DFT results

r2SCAN meta-GGA predicts that hexagonal Sn₃Pr₅ (P6₃/mcm, No. 193) has a field gradient Vzz (Sn) of 11.4 ×10²¹ V/m² and a field gradient's asymmetry (Sn) of 0.11.

r2SCAN+U predicts that monoclinic MnBi₂F₈ (C2/m, No. 12) has a field gradient Vzz (Bi) of -16.8 ×10²¹ V/m², a field gradient's asymmetry (Bi) of 0.73, a quadrupole coupling size (Bi) of 172 MHz, a highest NQR line (Bi) of 27.4 MHz, a field gradient Vzz (Mn) of -2.30 ×10²¹ V/m² and a field gradient's asymmetry (Mn) of 0.50.

r2SCAN+U predicts that monoclinic NpTlNaCl₅ (C2/c, No. 15) has a formation energy of -1.98 eV/atom.

r2SCAN meta-GGA predicts that tetragonal Zn₂Mg₂Y (I4/mmm, No. 139) has a states at the Fermi level per eV per atom of its element (Y 4d) of 1.35 and a states at the Fermi level per eV per atom of its element (Zn 3d) of 0.009.

r2SCAN meta-GGA gives tetragonal AgPtSr₄ (P4/mmm, No. 123) an interband ε2 (3 eV) of 1.4 and an interband ε2 (5 eV) of 4.9.

r2SCAN meta-GGA gives CaCoBN (P4/nmm) a volume of 11.8 Å³/atom.

r2SCAN meta-GGA predicts that Y2PdIn8 (P4/mmm) has a width of hyperbolic range of 0.00 eV and a mean interband ε2 from 800 to 2500 nm of 44.

r2SCAN meta-GGA gives the 193Ir Mössbauer spectrum of tetragonal Ga₂IrSc₂ (P4/mbm, No. 127) an isomer shift against Ir metal (Ir) of 0.03 mm/s.

r2SCAN+U+rVV10 gives tetragonal WRb₂SCl₅ (I4mm, No. 107) a hole mass (in the ab plane) of 12 m_e and a hole mass (along c) of 29 m_e.

r2SCAN meta-GGA predicts that hexagonal OsHfP (P6̄2m, No. 189) has a permittivity at 633 nm (ε1) of 11 and a permittivity at 633 nm (ε2) of 16.

r2SCAN meta-GGA predicts that Am (Fm-3m) has a nearest neighbours (Am–Am) of 3.63 Å.

r2SCAN meta-GGA gives Na2AgAlAs2 (Ibam) a hole mass (along c) of 0.15 m_e, a hole mass (along a) of 0.44 m_e and a hole mass (along b) of 2.4 m_e.

r2SCAN+rVV10 gives Ca2MgBr6 (C2/m) a hole mass (along [10−1]) of 0.57 m_e, a hole mass (at 25° from [101]) of 3.1 m_e and a hole mass (along b) of 3.2 m_e.

r2SCAN meta-GGA predicts that tetragonal Cu₂Sc₃ (P4/mmm, No. 123) has a net magnetic moment of 0.00 μB/atom.

r2SCAN meta-GGA gives Sc5Sn2Sb (I4/mcm) a volume of 23.4 Å³/atom.

r2SCAN meta-GGA predicts that orthorhombic CuPd₃Ge₂ (Ibam, No. 72) has a resistivity times mean free path along worst axis of 15.4 ×10⁻¹⁶ Ω m².